Computed values

At the MS0 level, neutral Ru on the Ti site (Ru_Ti) in tetragonal Ti2RuB2 (P4/mbm, tetragonal) (periodic cell with 30 atoms) shows a DOS within ~0.4 eV of EF of 0.358 states/eV per atom.
At the PBEsol level, neutral H at an interstitial site (H_i) in monoclinic Hf3VO8 (C2/m, monoclinic) (periodic cell with 36 atoms) shows a DOS within ~0.4 eV of EF of 0.289 states/eV per atom, a spin polarization around the Fermi energy of 99.68 %, a net μ_spin per cell of 4 μ_B and a maximum atom-resolved spin moment of 1.171 μ_B.
According to r2SCAN+SOC, a Ti-for-Hf substitution (Ti_Hf) (3-fold site) in hexagonal Hf4BiAsP2 (P-6m2, hexagonal) (substitution level 1/16) has a DOS within ~0.4 eV of EF of 0.270 states/eV per atom.
According to mBEEF, orthorhombic V4Ni2Pd (Cmmm, orthorhombic) has a DOS within ~0.4 eV of EF of 1.054 states/eV per atom.
According to HSE06+D3(BJ), Ta2W2SSe7 (P3m1) has a DOS within ~0.4 eV of EF of 0.293 states/eV per atom.
At the TM level, a Co-for-Pd substitution (Co_Pd) in tetragonal Sc3Pd2Ni (P4/mmm, tetragonal) (substitution level 1/8) shows a DOS within ~0.4 eV of EF of 0.692 states/eV per atom.
According to HSE06, the neutral P vacancy (V_P) in hexagonal Zr5Pb3P (P63/mcm, hexagonal) (periodic cell with 36 atoms) has a DOS within ~0.4 eV of EF of 0.461 states/eV per atom.
According to HSE06, a P-for-S substitution (P_S) (next to 2 Cr, 1 Ga and 1 Ti) in orthorhombic Ti2Cr2GaS8 (Imm2, orthorhombic) (substitution level 1/16) has a DOS within ~0.4 eV of EF of 0.052 states/eV per atom, a spin polarization around the Fermi energy of 56.18 %, a net μ_spin per cell of 12.97 μ_B and a maximum atom-resolved spin moment of 2.925 μ_B.
At the r2SCAN level, cubic EuPtSi (P213, cubic) shows a DOS within ~0.4 eV of EF of 2.217 states/eV per atom, a spin polarization around the Fermi energy of 90.50 % and a maximum atom-resolved spin moment of 6.846 μ_B.
According to HSE06, the neutral Pd vacancy (V_Pd) (site 4 of 5) in tetragonal TiPd14Sn (P4/mmm, tetragonal) (periodic cell with 32 atoms) has a DOS within ~0.4 eV of EF of 0.584 states/eV per atom.
At the HISS level, Zr2AuC (P63/mmc) shows a DOS within ~0.4 eV of EF of 0.566 states/eV per atom.
According to r2SCAN+D3(BJ), neutral S on the Hf site (S_Hf) in trigonal Hf2Zr2NbS10 (P-3m1, trigonal) (periodic cell with 45 atoms) has a DOS within ~0.4 eV of EF of 0.191 states/eV per atom.
At the PBEsol level, Cd substituting for Ti in L12 TiAl3 (Pm-3m) (1 in 8) shows a DOS within ~0.4 eV of EF of 0.521 states/eV per atom.
At the r2SCAN level, a Fe-for-Co substitution (Fe_Co) in trigonal TiCo2P2 (P-3m1, trigonal) (x_Fe = 16.7%) shows a DOS within ~0.4 eV of EF of 0.721 states/eV per atom.
At the r2SCAN+rVV10 level, romarchite (tin monoxide) shows a DOS within ~0.4 eV of EF of 0.042 states/eV per atom.
According to TPSS, rock-salt titanium nitride has a DOS within ~0.4 eV of EF of 0.418 states/eV per atom.
At the r2SCAN level, Ga substituting for Ge (8-fold site) in PdNiGe2 (P21/m) (6.25% Ga) shows a DOS within ~0.4 eV of EF of 0.305 states/eV per atom.
According to PBEsol, Co substituting for Ge in Ti5Ge3 (P63/mcm) (1 in 12) has a DOS within ~0.4 eV of EF of 0.820 states/eV per atom.
According to LDA, cubic Mn4RhAu3Sb4 (P-43m, cubic) has a DOS within ~0.4 eV of EF of 0.397 states/eV per atom, a maximum atom-resolved spin moment of 3.879 μ_B, a magnetocrystalline anisotropy energy E_MCA (positive favors an easy axis) of 0.000 meV atom⁻¹, a Ku of 0.000 MJ/m³ and an orbital contribution to the magnetic moment of the most magnetic element of 0.040 μ_B.
According to LDA, a Bi-for-Ti substitution (Bi_Ti) in B11 TiAg (substitution level 1/16) has a DOS within ~0.4 eV of EF of 0.659 states/eV per atom.
According to HISS, V substituting for Ti (next to 8 Rh and 4 Ti) in Ti3IrRh2 (P4/mmm) (1 in 12) has a DOS within ~0.4 eV of EF of 0.462 states/eV per atom, a spin polarization around the Fermi energy of 15.99 % and a maximum atom-resolved spin moment of 2.247 μ_B.
According to PBEsol, the neutral Si vacancy (V_Si) (7-fold site) in orthorhombic Y3GaSi3 (Imm2, orthorhombic) (periodic cell with 35 atoms) has a DOS within ~0.4 eV of EF of 0.554 states/eV per atom.
At the r2SCAN level, orthorhombic CaRu2SiP (Fmm2, orthorhombic) shows a DOS within ~0.4 eV of EF of 0.425 states/eV per atom.
According to r2SCAN, the neutral Zn vacancy (V_Zn) in tetragonal Sr2RuZnO6 (I4/m, tetragonal) (periodic cell with 40 atoms) has a DOS within ~0.4 eV of EF of 0.324 states/eV per atom, a spin polarization around the Fermi energy of 90.74 %, a net μ_spin per cell of 6 μ_B and a maximum atom-resolved spin moment of 0.983 μ_B.
At the r2SCAN+SOC level, Ir4CuGa3 (Fmmm) shows a DOS within ~0.4 eV of EF of 0.371 states/eV per atom.
At the r2SCAN+SOC level, a Cl-for-N substitution (Cl_N) in cubic V3Ga2N (P4132, cubic) (substitution level 1/4) shows a DOS within ~0.4 eV of EF of 0.662 states/eV per atom.
According to rSCAN, rhombohedral Hf2IrAl3 (R-3m, rhombohedral) has a DOS within ~0.4 eV of EF of 0.586 states/eV per atom.
At the PBEsol level, a neutral Zn-on-Ni antisite (next to 10 Ni and 2 Zn) in Ni7Zn (Fm-3m) (32-atom cell) shows a DOS within ~0.4 eV of EF of 1.278 states/eV per atom, a spin polarization around the Fermi energy of -40.74 %, a net μ_spin per cell of 11.34 μ_B and a maximum atom-resolved spin moment of 0.491 μ_B.
According to r2SCAN+rVV10, monoclinic HfTaTe2Se2 (P2/m, monoclinic) has a DOS within ~0.4 eV of EF of 0.405 states/eV per atom.
According to r2SCAN+rVV10, a P-for-C substitution (P_C) (next to 5 Hf and 1 Zr) in tetragonal Hf3ZrC2N2 (P4mm, tetragonal) (substitution level 1/8) has a DOS within ~0.4 eV of EF of 0.222 states/eV per atom.
At the rVV10 level, rhombohedral TaWS4 (R3m, rhombohedral) shows a DOS within ~0.4 eV of EF of 0.358 states/eV per atom.
At the r2SCAN level, monoclinic Ru2Ni6InSi15 (Cm, monoclinic) shows a DOS within ~0.4 eV of EF of 0.237 states/eV per atom.